DFT results

Crystal, Symmetry, Case, Theory, Remark, Result
"Co-substituted Pbca ZrO2 (antipolar orthorhombic), Co/(all cations) = 3.12%, compensating O vacancy site fraction = 1.56%", -, "unstressed, disorder represented by a single Zr31CoO63 quasirandom cell", r2SCAN+rVV10, -, mean Bader charge on Co atoms 1.36 e; mean Bader charge on Zr atoms 2.69 e; mean Bader charge on O atoms -1.34 e
gas-phase dissociative ionization e⁻ + TeH(vinyl) → Te(vinyl)⁺ + H + 2 e⁻, -, -, B2GP-PLYP-D3(BJ)//ωB97X-D3(BJ), not checked against measurements, 0 K thermochemical threshold energy 10.78 eV
CH2NH2 on the Al-terminated (110) surface of Al3Ta, -, -, RPBE//rev-vdW-DF2, the same calculation in rev-vdW-DF2 missed its lab check, formation energy w.r.t. CH4(g) + NH3(g) + H2(g) 0.93 eV
gaseous ZnHF⁻, -, "doublet, anion of: fluorohydridozinc", ωB97X-D3(BJ), -, Zn-H internuclear distance 1.640 Å; Zn-F internuclear distance 1.888 Å; angle between the Zn–F and Zn–H bonds 121 degrees
TaN, P-6m2, "F migration by the interstitial mechanism, at the highest saddle for diffusion in three dimensions, F next to 3 N and 4 Ta, host N displaced off the lattice sites", r2SCAN, -, partial charge on fluorine from Bader analysis -0.80 e; volume of the F atom's Bader basin 6.8 Å^3
low-density amorphous InGaZnO4 (4.75 g/cm³), -, "Zn atom (bonded to 4 O; 3.61 Å from the defect) at an O vacancy holding one H (charge -1; as H on metal; the missing O was bonded to 2 In and 1 Ga; nearest metals Ga at 1.7 Å, In at 1.9 Å, Ga at 3.3 Å, Zn at 3.6 Å and In at 3.7 Å)", r2SCAN, "not checked against measurements; a learned potential made the glass; it may ionize in a larger cell; metals trap two of the electrons, and in HSE06 such forms are almost never as stable as charge +1; without the cell's charged background, about 0.2 eV higher per unit of positive charge; with the core hole its sign may differ", initial-state Zn 1s binding energy relative to the average for zinc in the defect-free film 0.14 eV; initial-state ΔBE(Zn 1s) vs. the same atom without the defect -0.26 eV
intermetallic LaAuCd, P-62m, r2SCAN-optimized geometry, LAK, -, G/A (ballistic) across (0001) 0.564 ×10¹⁵ S/m²; G/A (ballistic) across (10-10) 0.407 ×10¹⁵ S/m²; G/A (ballistic) across (11-20) 0.405 ×10¹⁵ S/m²; G/A (ballistic) across (10-11) 0.546 ×10¹⁵ S/m²
"initially bare monoclinic ZrO2(-111), after adsorbing 3.0 HBr per nm²", -, 1.33 nm² cell, HSE06//r2SCAN+rVV10, "a rebuilt layer, which a real surface needn't reach", "shift of the vacuum level from the unmodified surface, relative to the potential deep in the slab 0.52 eV"
L12 Al3Sc, Pm-3m, Re on the Sc site (ReSc), r2SCAN, not checked against measurements, "principal value of the isotropic elastic dipole tensor, P (positive = expansive) -7.0 eV"
zinc oxide (ZnO), -, "O interstitial (O_i), lowest-energy configuration for each charge state", DD-r2SCAN, not checked against measurements, (+1/0) thermodynamic transition level above the valence band edge 1.01 eV; pressure coefficient of ε(+1/0) − EV -20 meV/GPa; pressure coefficient of EC − ε(+1/0) 35 meV/GPa
pristine (0001) facet of α-phase Al2O3, -, "C atom (in CHO2; bonded to H and 2 O) of reacted HCOOH (split into CHO2 (on Al) and H (on O)), 0.73 nm⁻² coverage", r2SCAN ΔSCF on r2SCAN+rVV10 geometries, "other products may be lower; less sure, as electrons probably drifted into a level that the hole pulls down", C 1s core-electron binding energy (CEBE) from the adsorbate-free substrate's vacuum level on a scale anchored to one measured line 293.47 eV
clean ruthenium (0001) surface, -, "tetrakis(dimethylamido)hafnium adsorbed, 1.01 nm² periodic slab, gas held at 10 Pa", transition-state theory on rev-vdW-DF2//r2SCAN+rVV10, this method missed its lab check on desorption; crowded by its periodic images, "log10 θ_mol,eq (fractional, non-reactive) at 250 °C 0.0"
CH3CHO adsorbed on Si-terminated CoSi2(111), -, -, r2SCAN+rVV10//rev-vdW-DF2, the same calculation in rev-vdW-DF2 missed its lab check, adsorption energy E_ads (negative = bound) -1.29 eV; formation energy w.r.t. CH4(g) + H2O(g) + H2(g) 1.58 eV
wurtzite GaN, P63mc, "interstitial Fe, charge +1, spin 3/2, about C3v symmetry, nucleus: Ga with 4 N at 1.92 to 2.01 Å and 1 Fe at 2.53 Å, 2.53 Å from the atom with the most spin, mean of 3 alike", DD-PBE0 on HSE06 geometries, the isotropic part lacks core polarization, Fermi contact term for ⁶⁹Ga -3.11 MHz; ⁶⁹Ga anisotropic hyperfine parameter b (A∥ = a + 2b) -0.64 MHz
gaseous Hf(GeH3)Cl3, -, name: trichloro(germyl)hafnium, r2SCAN-D4//ωB97X-D3(BJ), not checked against measurements, vertical IP 9.52 eV; first adiabatic ionization energy 8.83 eV; electron affinity at the fixed neutral geometry 0.99 eV; adiabatic EA 1.38 eV; vertical photodetachment energy of the anion 2.13 eV
reaction Cu(hfac)2* → Cu(hfac)* + hfac* on Al-terminated θ-CuAl2(001) precovered with 3.8 C2H5 per nm², -, "1.83 nm² cell, hfac: hexafluoroacetylacetonate", RPBE//rev-vdW-DF2, "the surface itself rearranges; further bonds break past the saddle; the reactant is unbound in this method, so this means little", "intrinsic activation energy of the surface step, from the adsorbed reactant 0.27 eV"